First-principles data

PBEsol on HSE06 geometries gives a B vacancy (V_B) in BN (F-43m, no. 216) (charge 0, spin 3/2, about Td symmetry, nucleus: B with 4 N at 1.56 Å, 2.88 Å from the atom with the most spin, mean of 12 alike) an isotropic ¹¹B hyperfine coupling constant of -0.71 MHz, an A_dip(¹¹B) (A∥ = A_iso + 2A_dip) of 0.28 MHz, a ¹¹B quadrupolar coupling constant CQ of 0.01 MHz and an integrated spin magnetization in the atom's Voronoi volume of -0.001 electrons.